Simulation summary

Crystal  Symmetry  Case  Theory  Ionization potential [eV]
K$_2$PbSeTe  P2$_1$/m, #11  (010) face, 9.0 Å film  DFT-r2SCAN  3.9
scheelite-type NaReO$_4$  -  (001) face, 5.8 Å film  HSE06@PBE  9.2